Calculated properties

## orthorhombic Cu2Lu [Imma], (011) single crystal, transport along [100], fully diffuse surface scattering (p = 0)
r²SCAN + a Boltzmann size-effect model results
remark: not checked against measurements; its bulk resistivity comes from a calculation that missed its lab check
295 K resistivity of a square nanowire, 5 nm × 5 nm cross-section: 22.9 μΩ cm
295 K resistivity of a square nanowire, 10 nm × 10 nm cross-section: 17.7 μΩ cm
295 K resistivity of a square nanowire, 20 nm × 20 nm cross-section: 15.2 μΩ cm

## Lu2Au2In [P4/mbm], (001) top surface, current along [100], single crystal with fully diffuse surfaces
RPBE + a Boltzmann size-effect model results
remark: not checked against measurements; its bulk resistivity comes from a calculation that missed its lab check; the phonons aren't converged; the lattice has imaginary phonons at 295 K in one or more functionals
295 K resistivity of a square nanowire, 5 nm × 5 nm cross-section: 89.4 μΩ cm
295 K resistivity of a square nanowire, 10 nm × 10 nm cross-section: 71.9 μΩ cm
295 K resistivity of a square nanowire, 20 nm × 20 nm cross-section: 63.2 μΩ cm